Compound; Space group; System; Method; Remark; Energy of formation [eV]
Ag2BaF8Zn; P-1; neutral V_Ag, 36-atom cell, from the pure elements; optB88-vdW; doubtful: it includes the strain energy of another functional's geometry; 2.36
ZrCu4Zn; F-43m; neutral Zr vacancy, 24-atom cell, from the pure elements; LDA; doubtful: it includes the strain energy of another functional's geometry; 2.95
MoNb2Se8Ta; Pmm2; neutral V_Se (site 1 of 4), 24-atom cell, from the pure elements; PET-MAD-S 1.6 (machine-learned potential); doubtful: it includes the strain energy of another functional's geometry; 2.61
SSiU; P4/nmm; neutral V_Si, 24-atom cell, from the pure elements; HSE06; doubtful: it includes the strain energy of another functional's geometry; 1.81
Au3InGaSn; P21/m; neutral Sn-on-Ga antisite, 24-atom cell, from the pure elements; OFR2; doubtful: it includes the strain energy of another functional's geometry; 0.25
LaY3Te4; Cmmm; neutral N interstitial, 48-atom cell, from the pure elements; r2SCAN+rVV10; -; -2.49
AuInSc; P-62m; neutral V_Sc, 27-atom cell, from the pure elements; SevenNet-l3i5 (machine-learned potential); -; 1.87
BiLa14Mg; P4/mmm; neutral V_La (site 3 of 5), 32-atom cell, from the pure elements; r2SCAN+D3(BJ)+SOC; doubtful: it includes the strain energy of another functional's geometry; 1.45
K3CoN6O12; Fm-3; neutral H interstitial, 44-atom cell, from the pure elements; LDA; doubtful: it includes the strain energy of another functional's geometry; 0.22
Pd2Se3Sn; P-3; neutral V_Se, 36-atom cell, from the pure elements; LDA; doubtful: it includes the strain energy of another functional's geometry; 1.80
LuRhSn; P31m; neutral V_Lu, 27-atom cell, from the pure elements; SevenNet-0 (machine-learned potential); -; 2.94
Mg2Rh; Cmcm; neutral N_i, 36-atom cell, Mg-rich; SevenNet-l3i5 (machine-learned potential); -; -0.03
CMo6N3Ti2; C2; neutral Mo_Ti, 36-atom cell, from the pure elements; r2SCAN+D3(BJ)-ATM; -; 1.46
Nb5S2; I4/mmm; neutral V_Nb (4-fold site), 35-atom cell, Nb-rich; PBEsol; -; 1.53
Pt3Ti5; P63/mcm; neutral Pt_Ti (15-fold site), 32-atom cell, Ti-rich; r²SCAN; -; 2.28
BNi6Si2; P31m; neutral V_Ni (13-fold site), 27-atom cell, from the pure elements; MS-B86bl; doubtful: it includes the strain energy of another functional's geometry; 1.22
TaPd6Te; P4/mmm; neutral Pd-on-Te antisite, 32-atom cell, from the pure elements; r2SCAN+SOC; doubtful: it includes the strain energy of another functional's geometry; 0.13
Rh9Ti2Zn; P4/mmm; neutral V_Zn, 48-atom cell, from the pure elements; HSE06; doubtful: it includes the strain energy of another functional's geometry; 2.93
Cu2F2H3KO8P2; C2/m; neutral V_O (site 2 of 3), 36-atom cell, from the pure elements; PBEsol; -; 3.93
As3Ga3In2Sb2; Cm; neutral Ga_In, 30-atom cell, from the pure elements; HSE06; doubtful: it includes the strain energy of another functional's geometry; -0.16
MnCO3 (manganese(II) carbonate); P2/c; neutral V_C, 40-atom cell, from the pure elements; HSE06; "not the ground state; doubtful: it includes the strain energy of another functional's geometry"; 8.09
CrIr2Zn; P4/mmm; neutral V_Ir, 32-atom cell, from the pure elements; PBEsol; -; 2.44
Ti3Co2Pd2As4; Pm; neutral Pd vacancy (10-fold site), 33-atom cell, from the pure elements; r²SCAN; -; 0.91
Ge3SSeTe; Cm; neutral S_Se, 24-atom cell, from the pure elements; PBEsol; -; -0.03
OY3Zr; Pm-3m; neutral V_O, 40-atom cell, from the pure elements; OFR2; doubtful: it includes the strain energy of another functional's geometry; 5.94
Mg2Pt9Sn; P4/mmm; neutral V_Pt (site 3 of 4), 24-atom cell, from the pure elements; SCAN; doubtful: it includes the strain energy of another functional's geometry; 2.39
Hf3ZrS2Se6; -; neutral Hf vacancy (site 1 of 3) in a sheet, 36-atom cell, from the pure elements; r²SCAN; doubtful: the cell, or its vacuum, may be too small for this result; 8.33
Sc2SiZn3; Fmmm; neutral V_Zn (site 2 of 2), 36-atom cell, from the pure elements; rev-vdW-DF2; doubtful: it includes the strain energy of another functional's geometry; 1.24
Zn5Se3Te2; R3m; neutral Zn vacancy (site 5 of 5), 40-atom cell, from the pure elements; r²SCAN; doubtful; 2.91
Fe14GeZn; Cmmm; neutral V_Fe (site 6 of 6), 32-atom cell, from the pure elements; PBEsol; -; 1.78
Ni5Si3; P63/mcm; neutral V_Ni (5-fold site), 32-atom cell, Ni-rich; BEEF-vdW; doubtful: it includes the strain energy of another functional's geometry; 1.14
CMoN3Ti7; Cm; neutral V_Ti (site 6 of 7), 36-atom cell, from the pure elements; r2SCAN+SOC; doubtful: it includes the strain energy of another functional's geometry; 4.21